HSE06 predicts that P42/nmc-phase Hf$_{0.5}$Zr$_{0.5}$O$_{2}$ with 3.12% Gd and 3.12% Ga cation substitution, compensated by vacancies on 1.56% of the O sites (zero pressure, one Hf$_{15}$Zr$_{15}$GdGaO$_{63}$ SQS) (remark: not checked against measurements; the tetragonal cell is distorted, and is tetragonal only on average) has a shortest cell edge in the pseudocubic setting of 5.082 Å, a pseudocubic lattice parameter b$_{pc}$, with a$_{pc}$ ≤ b$_{pc}$ ≤ c$_{pc}$ of 5.085 Å and a length of the longest pseudocubic cell edge of 5.198 Å.
PBEsol on r2SCAN geometries gives interstitial boron atom at an I₂-type stacking fault on (0001) in zirconium (Zr) (space group P6$_{3}$/mmc) (remark: not checked against measurements) a segregation energy at the lowest-energy site in the fault (negative = bound) of -0.122 eV.
DD-PBE0 on HSE06 geometries predicts that a complex of a N vacancy and a C-on-N substitution (V$_{\mathrm{N}}$–C$_{\mathrm{N}}$) in β-trisilicon tetranitride (charge +1, spin 1/2, on the N site with 3 Si at a mean 1.74 Å and the N site with 3 Si at a mean 1.74 Å, about C1 symmetry, nucleus: N with 3 Si at 1.73 to 1.74 Å, 2.89 Å from the atom with the most spin) (remark: this charge is never the stable one) has an isotropic ¹⁴N hfcc of 4.34 MHz, a dipolar hyperfine coupling T of ¹⁴N (A∥ = A$_{iso}$ + 2T) of 1.14 MHz, a ¹⁴N NQCC of -2.29 MHz and a net unpaired spin inside the atomic Voronoi polyhedron of 0.020 electrons.
rev-vdW-DF2//r2SCAN+rVV10 predicts that the reaction Ru(tmm)(CO)3 → C7H5O3Ru* + H* (by C-H scission, with the H going to the surface's N; Ru(tmm)(CO)3 = tricarbonyl(trimethylenemethane)ruthenium) on bare TiN(100) (1.16 nm² cell) (remark: r2SCAN+rVV10 missed its lab check on barriers) has a surface reaction barrier starting from the adsorbed state of 1.64 eV and an apparent activation energy relative to the separated reactants of 0.60 eV.
HSE06 predicts that Ni3 Ta1 (space group Pmmn) (r2SCAN-relaxed structure, a < c < b) has a ⟨v$_{F}$⟩ of 5.06 ×10⁵ m/s.
ωB97X-D3(BJ) gives gaseous SiBrI (name: bromoiodosilylene) a mode 1 harmonic frequency (3 modes sorted low to high) of 110 cm⁻¹, a mode 2 harmonic frequency (3 modes sorted low to high) of 376 cm⁻¹ and a mode 3 harmonic frequency (3 modes sorted low to high) of 423 cm⁻¹.
LDA gives rutile TiO$_{2}$ with 1 O replaced by N and 1 by F in a supercell of 8 formula units (minimum-energy arrangement among those tried, cell and ions relaxed to zero stress, Cm, a ≤ b along the undistorted rutile axes, single-domain state, fixed cell, 0 K) (remark: the same calculation in r2SCAN+rVV10 missed its lab check; undoped rutile TiO2 comes out much too soft) a minimum principal static relative permittivity of 81.6, an intermediate principal value of the static permittivity tensor of 99.1 and a largest principal static dielectric constant of 144.
HSE06 predicts that one Cl atom replacing one O atom in a-InGaZnO$_{4}$ cooled at a rate of 3 K ps⁻¹ (remark: a learned potential made the glass; not checked against measurements; some of its traps are shallow in r2SCAN, and may ionise in a larger cell) has a transition energy E(+1/-1), standard deviation over sites of 0.11 eV.
r2SCAN-D4//ωB97X-D3(BJ) predicts that Ir(CO)3⁺ formation from gas-phase IrI(CO)3 (e⁻ + IrI(CO)3 → Ir(CO)3⁺ + I + 2e⁻) (remark: not checked against measurements) has a thermochemical threshold E$_{th}$(0 K) of 10.87 eV.
r2SCAN+rVV10 predicts that the reaction PH3(g) → PH2* + H* (dissociative adsorption; PH2 goes to the Si atom and H to the C atom) at an atom of a step's edge and a top atom bonded to it (bare Si and bare C) on otherwise H-terminated 4H-SiC(000$\bar{1}$) with bilayer steps (in-plane supercell area 2.62 nm²) (remark: this method missed its lab check on barriers) has a barrier height referenced to the adsorbed state of 0.61 eV, a TS energy vs. separated reactants of -0.22 eV and a barrier for the reverse reaction of 2.70 eV.
r2SCAN-D4//ωB97X-D3(BJ) predicts that gas-phase OH⁺ formation via e⁻ + B(OH)$_{3}$ → B(OH)$_{2}$ + OH⁺ + 2e⁻ (remark: not checked against measurements) has a thermochemical threshold E$_{th}$(0 K) of 19.02 eV.
r2SCAN with HSE06 band edges gives B on O's site in bixbyite In2O3 (space group Ia-3) (in the growth that favours it most, with chemical potentials relative to the elements of -2.19 eV for B and -3.07 eV for O) (remark: not checked against measurements) a formation energy at the VBM for charge state +3 of -5.14 eV.
rev-vdW-DF2 gives the decomposition of surface-bound CHCHCHCHCHO to surface-bound CHCHCHCCHO and hydrogen adatom on Cu(111) (remark: this method missed its lab check) an activation energy from the adsorbed reactant of 1.12 eV.
r²SCAN predicts that a free-standing 1.16 nm thick (100) film of Ir (space group Fm-3m) (6 atomic layers, with 6.7 F atoms/nm² adsorbed in an ordered layer on the top face, 300 K, current along [011], by projection on atomic spheres) has a relative contribution of atomic layer 6 from the top to the ballistic conductance of 19.4 %.
r²SCAN gives an O atom (bonded to 3 In and 1 Ga at 1.92 to 2.45 Å) in a-InGaZnO (In:Ga:Zn = 2:1:1) (defect-free quenched configuration #3) (remark: such values missed their lab check; a learned potential made the glass) a ¹⁷O quadrupole coupling C_Q (eQV_zz/h) of 1.86 MHz and a quadrupolar asymmetry of 0.35.
r2SCAN + a Boltzmann size-effect model predicts that Pd1 Y1 (space group Cmcm) (single-crystalline, (001) top surface, I ∥ [100], specularity parameter p = 0 at all surfaces) (remark: not checked against measurements; its bulk resistivity comes from a calculation that missed its lab check) has an electrical resistivity at T = 295 K for a square cross-section interconnect line with 5 nm width of 29.2 μΩ cm, an electrical resistivity at T = 295 K for a square cross-section interconnect line with 10 nm width of 22.1 μΩ cm and an electrical resistivity at T = 295 K for a square cross-section interconnect line with 20 nm width of 18.5 μΩ cm.
scalar-relativistic ωB97M-V gives the Mg + W system (two neutral atoms in free space) (lowest electronic state found, relative to the separated-atom limit) (remark: not checked against measurements) an interaction energy at a separation of 0.25 Å of 8436.3 eV, an interaction energy at a separation of 0.3 Å of 5356.7 eV, an interaction energy at a separation of 0.35 Å of 3569.4 eV, an interaction energy at a separation of 0.4 Å of 2480.3 eV, an interaction energy at a separation of 0.45 Å of 1773.8 eV and an interaction energy at a separation of 0.5 Å of 1288.4 eV.
r²SCAN gives an In atom (bonded to 6 O; 3.50 Å from the defect) at interstitial H (charge +1; as a hydroxyl; nearest metals Zn at 2.4 Å, Zn at 2.4 Å, In at 2.7 Å, In at 3.4 Å and Ga at 3.5 Å) in a-InGaZnO (In:Ga:Zn = 2:2:1) (remark: not checked against measurements; a learned potential made the glass; without the cell's charged background, about 0.2 eV higher per unit of positive charge; with the core hole its sign may differ) an initial-state ΔBE(In 1s) vs. the In mean in the defect-free film of 0.36 eV and an initial-state In 1s core-level binding energy shift relative to the same atom in the defect-free structure of 0.10 eV.
r2SCAN+rVV10 predicts that wurtzite Al$_{0.75}$Sc$_{0.25}$N alloyed with La at 16.7% of the cation sites ((0001) film, -1% biaxial strain, one Al$_{28}$Sc$_{12}$La$_{8}$N$_{48}$ SQS, single-domain) (remark: not checked against measurements) has an e33 piezoelectric coefficient of 1.72 C m⁻², an e31 piezoelectric coefficient of -0.75 C m⁻², an e15 piezoelectric coefficient of -0.65 C m⁻² and an effective thin-film piezoelectric coefficient e$_{31}$,f of -1.62 C m⁻².
rev-vdW-DF2 gives an adlayer of CH$_{3}$C on the Al termination of Al$_{3}$Ti(110) (slab cell with a surface area of 1.4 nm²) (remark: not checked against measurements; the surface itself rearranges) a mean energy of formation per adsorbate from CH$_{4}$(g) and H$_{2}$(g) at 5.7 per nm² of 2.09 eV and a mean energy of formation per adsorbate from CH$_{4}$(g) and H$_{2}$(g) at 7.1 per nm² of 2.17 eV.
B2GP-PLYP-D3(BJ)//ωB97X-D3(BJ) predicts that the gas-phase ion-pair formation e⁻ + AlMe3(OMe2) → AlMe3⁻ + Me2O⁺ + e⁻ (remark: not checked against measurements) has a thermochemical threshold E$_{th}$(0 K) of 10.78 eV.
PBE0-D3(BJ) gives gaseous LaH3 a total dipole moment of 4.40 D, an E$_{HOMO}$ of -6.70 eV, a calculated ΔE$_{HOMO}$-LUMO of 4.85 eV, a ZPE correction to the electronic energy of 32.3 kJ mol⁻¹, an entropy at 298 K and standard pressure of 248 J/(mol K) and a harmonic frequency of the strongest IR band of 1326 cm⁻¹.
PBEsol with a finer k-mesh on r2SCAN+rVV10 geometries predicts that a shorted capacitor of wurtzite GaN (0001) between Hf-ended HfN(111) electrodes (8 cation planes thick, rock-salt HfN strained to fit the film, single domain) (remark: the same calculation in r2SCAN+rVV10 missed its lab check; an interface reacted; a band edge is near the Fermi level in r2SCAN+rVV10, so carriers may spill into the film; includes any change in the interface's bonding) has an electron barrier change ΔΦ$_{n}$ upon polarization switching (away from the electrode minus toward it) of 1.14 eV.
r2SCAN-D4//ωB97X-D3(BJ) predicts that gaseous AlHBr (name: bromohydridoaluminium) (remark: not checked against measurements) has an ionization energy without geometry relaxation of 8.29 eV, a vertical electron affinity (VEA) of 1.05 eV, an adiabatic electron affinity of 1.50 eV and a vertical detachment energy (VDE) of the anion of 1.87 eV.